First-principles data

Br$_2$HgIK (space group P2$_1$/m) by r2SCAN -> r2SCAN gap without the coupling 2.39 eV
AgF$_4$Rb (space group I4/mcm) by r2SCAN -> r2SCAN gap without the coupling 2.33 eV
BiMg$_2$Na$_2$P (space group P4mm) by r2SCAN -> r2SCAN gap without the coupling 0.89 eV
Sb4SiTe7 (space group P-3m1) by r2SCAN -> r2SCAN gap without the coupling 0.24 eV
As$_4$Ba$_3$Si$_2$ (space group C2/c) by r2SCAN -> r2SCAN gap without the coupling 0.42 eV
K$_2$O$_7$Si$_2$Sn$_2$ (space group P$\bar{3}$m1) by r2SCAN -> r2SCAN gap without the coupling 2.84 eV
GeLiO$_5$Ta (space group P2$_1$/c) by r2SCAN -> r2SCAN gap without the coupling 4.43 eV
Cs4PtTe (space group P4/mmm) by r2SCAN -> r2SCAN gap without the coupling 1.57 eV
La2GeMoO8 (space group I-4) by r2SCAN -> r2SCAN gap without the coupling 2.85 eV
Ti2(PO4)2(SO4) (space group Cc) by r2SCAN -> r2SCAN gap without the coupling 3.11 eV
YScV2O8 (space group I-4m2) by r2SCAN -> r2SCAN gap without the coupling 3.16 eV
Ac$_2$I$_2$Sn (space group R$\bar{3}$m) by r2SCAN -> r2SCAN gap without the coupling 0.60 eV
scolecite (CaAl$_2$Si$_3$O$_{10}$·3H$_2$O) by r2SCAN -> r2SCAN gap without the coupling 5.77 eV
In$_2$MoO$_{10}$Te$_2$ (space group P2$_1$/c) by r2SCAN -> r2SCAN gap without the coupling 3.09 eV
Rb2LiAl3H12 (space group R-3m) by r2SCAN -> r2SCAN gap without the coupling 3.75 eV
CaSbO2At (space group Cmcm) by r2SCAN -> r2SCAN gap without the coupling 2.68 eV